Computed values

Formula & System & Theory & net rise of the SiCl2 over the first 401.81 fs [angstrom] & net rise of the SiCl2 over the first 489.25 fs [angstrom] & net rise of the SiCl2 over the first 572.72 fs [angstrom] \\
\hline
initially clean Si(100)-p(2×2) (asymmetric dimers) with 8.5 Cl/nm² added & recoil ejection of SiCl2 from the surface, single trajectory, recoil energy 6.226 eV, whole SiCl2 group kicked along the outward surface normal, 2 Si–Si bonds to the surface, group's Si atom 3.57 Å below the topmost atom, 1.18 nm² cell, 0 K & r2SCAN molecular dynamics & 3.52 & 4.01 & 4.51 \\